DD-PBE0 on HSE06 geometries gives a Ge monovacancy in zinc-blende GeSi (an ordered alloy, charge -1, spin 1/2, about Cs symmetry, nucleus: Si with 3 Ge at 2.42 to 2.46 Å, with the most spin) (remark: a lower, rearranged state exists; the state is in doubt; the ground state is unsure) a Voronoi spin population of the atom of 0.237 electrons.
r2SCAN+rVV10 predicts that the band of the bend of OH bonded to two Hf (the 3rd highest in wavenumber of 4 such; one mode per cell) at the reacting site after the step O-H* + Hf(OMe)4 → O-Hf(OMe)3* + MeOH on hydroxylated monoclinic HfO2(-111), with 2.3 terminal OH and 2.3 bridging OH per nm² (1.3 nm² cell) (remark: such values missed their lab check in r2SCAN+rVV10; the product may have lower forms) has a harmonic vibrational wavenumber ν̃ of 849 cm^-1 and a ν̃_harm with H replaced by ²H of 614 cm^-1.
LAK on r2SCAN geometries predicts that an O atom (bonded to 1 In, 1 Ga and 2 Zn; 3.70 Å from the defect) at an O vacancy holding two H (charge +2; as one H on metal and a hydroxyl; the missing O was bonded to 2 In and 2 Ga; nearest metals Ga at 1.8 Å, In at 2.0 Å, Ga at 2.4 Å, In at 2.6 Å and In at 3.7 Å) in a-InGaZnO4 (cooling rate 270 K/ps) (remark: such values missed their lab check; a learned potential made the glass) has a C_Q(¹⁷O) of 2.66 MHz.
DFT (PBEsol) gives a 2-atom Ta cluster on bare GaN(10-10) (unreacted with the surface) (remark: the same calculation in r2SCAN+rVV10 missed its lab check; rests on an intact structure that is metastable against reacting with the surface) an energy of the heaped or upright form less the flat-lying form of 3.16 eV.
RPBE gives Te diffusion along the Σ9 (221)[1-10] STGB in fcc Ag (remark: the same calculation in r2SCAN missed its lab check; may depend on the cell's width) an activation energy difference relative to bulk diffusion, along the easiest direction of -0.51 eV and an activation enthalpy of s·δ·Dgb relative to volume diffusion, lowest-energy direction of -0.78 eV.
transition-state theory on ωB97M-V//r2SCAN+rVV10 predicts that the reaction SiCl3CH3(g) → SiCl2CH3* + Cl* (dissociative adsorption) at two neighbouring top atoms (bare Si and bare Si) on otherwise H-covered 4H-SiC(0001) (A = 0.98 nm² per surface cell) (remark: r2SCAN+rVV10 missed its lab check on barriers; a spin crossing wasn't calculated; its electronic state is in doubt) has a log10 of the number of barrier crossings per second per free site from the gas at 1 Torr, 1100 °C of 3.1, a log10 of the number of barrier crossings per second per free site from the gas at 1 Torr, 1350 °C of 2.9 and a log10 of the number of barrier crossings per second per free site from the gas at 1 Torr, 1600 °C of 2.8.
HSE06 ΔSCF on r2SCAN+rVV10 geometries predicts that a surface Zn atom (bonded to 4 O; 1.3 Å below the adsorbate-free surface's top heavy atom) beside the adsorbed product of the step OH* + CF3COOH → O2CCF3* + H2O on (0001)-oriented wurtzite-phase ZnO, surface-hydroxylated to 5.6 bridging OH groups/nm² (θ = 0.92 nm⁻²) (remark: its lab check passed, but had no case like this; the slab has an unscreened polarization field; the slab's own field lowers the top's lines by roughly 0.2 eV against the substrate's; the product may have lower forms) has a Zn 2p3/2 core-level shift with respect to the substrate line of 0.74 eV.
DFT (PBEsol) gives tetragonal (P42/nmc) Hf0.5Zr0.5O2 with Ge on 6.25% of the cation sites and uncompensated vacancies on 3.12% of the O sites (stress-free, one quasi-random Hf15Zr15Ge2O62 cell) (remark: not checked against measurements) a pseudocubic lattice parameter, shortest axis of 5.062 Å, a pseudocubic lattice parameter bpc, with apc ≤ bpc ≤ cpc of 5.063 Å and a pseudocubic long-axis length of 5.163 Å.
B3LYP-D4/C-PCM predicts that the aqueous cleavage of the Si-Si bond of SiH(NH2)2-SiH3 (a cluster model of silicon-rich nitride) by OH⁻ (3 further explicit waters, etchant at 1 mol/L, associative path) (remark: this method missed its lab check) has a Gibbs free energy rise ΔG (25 °C, between the two barrier-defining points of ωB97M-V) of 49.5 kJ/mol.
rev-vdW-DF2 gives WOF4* + B* -> WOF3* + BF* on W (110) (remark: this method missed its lab check) a ΔE‡ from the separately adsorbed reactants of 0.73 eV.
DFT (r2SCAN) gives a Ga atom (neighbours O at 1.81, 1.81, 1.87 and 1.99 Å; nearest metal Zn at 2.87 Å; 5.68 Å from the defect) at an O vacancy holding one H (charge 0; as H on metal; the missing O was bonded to 1 Ga and 3 Zn; nearest metals Ga at 1.8 Å, Zn at 1.9 Å, Zn at 2.2 Å, Zn at 2.7 Å and Zn at 3.3 Å) in amorphous In-Ga-Zn oxide (In:Ga:Zn = 1:3:6) (remark: a learned potential made the glass; this form is never the stable one in HSE06) a site-projected s spin magnetisation (PAW sphere) of 0.005 electrons, a p-orbital spin population in the atom's PAW sphere of 0.019 electrons and a d-projected spin population within the atomic PAW sphere of 0.017 electrons.
RPBE on rescaled r2SCAN geometries gives a free-standing 0.5 nm thick (100) film of niobium phosphide [#109] (3 ML, T = 300 K, I ∥ [001]) (remark: not checked against measurements; functionals differ widely on its moments) a ballistic-limit G/W of 1.38 G₀/nm, a Sharvin conductance per unit cross section GSh/A of 0.212 ×10¹⁵ S/m², an area-normalized ballistic conductance relative to bulk of 8.05, a σ/σ_bulk (same constant τ) of 3.53 and a G↑/(G↑ + G↓) in the ballistic limit (↑ = majority spin) of 64 %.
DFT (PBEsol) gives (Zn, Si)-codoped AlN in the rocksalt structure (12.5% and 12.5% of cation sites, respectively) (zero stress, one Al36Zn6Si6N48 special quasirandom structure (SQS)) (remark: the same calculation in r2SCAN+rVV10 missed its lab check) a relative energy (wurtzite phase = 0) of 332.3 meV per formula unit.
DFT (PBEsol) gives the B step (close-packed, with a triangular microfacet) on the (111) surface of iridium [#225] (unreconstructed, monatomic step, from vicinal (331), terrace width 5.5 Å) a reduction in step energy per period due to relaxation of 181 meV, a number of extra broken bonds per step period relative to the terraces (3.25 Å cutoff) of 2, a step-edge repeat length of 2.71 Å and a h_step of 2.21 Å.
r2SCAN+rVV10 predicts that an unsupported ultrathin film of rutile-phase GeO2 (P42/mnm) consisting of 8 cation planes parallel to (100) (clean surface) (remark: this method missed its lab check) has an expansion (+) or contraction (−) of the 1–2 cation layer spacing relative to bulk (numbering starts at the outermost layer, both faces averaged) of -0.1 %, an expansion (+) or contraction (−) of the 2–3 cation layer spacing relative to bulk (numbering starts at the outermost layer, both faces averaged) of 0.2 %, an expansion (+) or contraction (−) of the 3–4 cation layer spacing relative to bulk (numbering starts at the outermost layer, both faces averaged) of 0.0 % and an expansion (+) or contraction (−) of the 4–5 cation layer spacing relative to bulk (numbering starts at the outermost layer, both faces averaged) of -0.1 %.
RPBE//r2SCAN+rVV10 gives the etch reaction NiCl2(s) + 2 CH3OH(g) → Ni(OCH3)2(g) + 2 HCl(g) of periodic bulk crystal of NiCl2 [R-3m] (remark: only r2SCAN+rVV10 has a lab check's verdict) an overall energy of reaction per atom etched of 2.16 eV.
rev-vdW-DF2 on r2SCAN+rVV10 geometries gives the reaction Si-H + H2 → Si-H + H2 of one molecule with one Si-H bond in hydrogenated amorphous silicon, with 10% H (modelled as H12Si108) (at one 1.5 Å bond picked for a low product, with the attacked Si bonded to 1 H and 3 Si, and the leaving H to 1 Si) (remark: barely checked against measurements; a learned potential made the glass; other bonds change too; probably about 0.2 eV too low, to judge by coupled cluster on molecules) a transition-state energy above the molecule's lowest state beside the bond of 2.53 eV.
LAK on r2SCAN+rVV10 geometries predicts that arsenic-doped 2H-MoSe2 (P63/mmc) at a doping level of 3.2×10²⁰ atoms/cm³ (1% Se-site substitution) (layered bulk, neutral dopants in a periodic supercell, undoped r2SCAN+rVV10 lattice parameters, without SOC) (remark: not checked against measurements) has a VBM position above EF of 0.160 eV and a distance of the Fermi level below the bottom of the conduction band of 1.192 eV.
HSE06 ΔSCF on r2SCAN+rVV10 geometries predicts that a surface O atom (bonded to 6 Mg; 2.2 Å below the surface's top heavy atom; one of 12 alike) of fluorinated MgO(111), with 13.1 bridging F per nm² (remark: its lab check passed, but had no case like this) has an O 1s ionization potential (IP, relative to vacuum, aligned to one experimental line) of 536.66 eV.
PBEsol ΔSCF on r2SCAN+rVV10 geometries predicts that an I atom (bonded to Al of the surface) of reacted TiI4 (split into I3Ti (on Al and O) and I (on Al)) on pristine α-Al2O3(0001) (θ = 0.73 nm⁻²) (remark: its lab check passed, but had no case like this; other products may be lower) has an I 3d5/2 BE (vs. E_vac of the adsorbate-free surface, one-point calibration to experiment) of 623.65 eV.
PBEsol on rescaled r2SCAN geometries gives a free-standing 2.95 nm thick (110) film of RuAl [Pm-3m] (14 atomic layers, with 7.9 F atoms/nm² adsorbed in an ordered layer on the top face, 300 K, current along [1-10]) (remark: not checked against measurements; functionals differ widely on its moments) a ballistic-limit G/W of 31.8 G₀/nm, a Sharvin conductance per unit cross section GSh/A of 0.836 ×10¹⁵ S/m², an area-normalized ballistic conductance relative to bulk of 0.610, a σ/σ_bulk (same constant τ) of 0.473 and a G_bal/G_bal,clean along the same crystal direction of 0.899.
RPBE//rev-vdW-DF2 gives HN(CH3)2(a) → N(CH3)2(a) + H(a) on the Ru(0001) facet (remark: not checked against measurements) a reaction energy at infinite separation of the adsorbed species of 0.05 eV.
HSE06 ΔSCF on r2SCAN+rVV10 geometries predicts that a Cl atom (in Cl3Si; bonded to Si; one of 3 alike) of reacted SiCl4 (split into Cl3Si (on Si) and Cl (on Si)) on Si(100)-p(2×2) (clean, buckled dimers) (θ = 0.85 nm⁻²) (remark: its lab check passed, but had no case like this; other products may be lower) has a Cl 2p3/2 BE (vs. E_vac of the adsorbate-free surface, one-point calibration to experiment) of 204.80 eV.
rev-vdW-DF2 gives Hf(NMe2)4 adsorbed on bare C54-TiSi2(001) (coverage 0.64 × 10¹⁴ cm⁻², molecular state) (remark: not checked against measurements; the thin slab distorts; the surface is metastable, as it has a lower form) an E_ads (negative for stable adsorption) of -3.24 eV.